First-principles data

HSE gives Ni2BiPO7 in Cm (on the lattice of Ni2VPO7) a magnetic moment per atom of 0.36 Bohr magnetons per atom.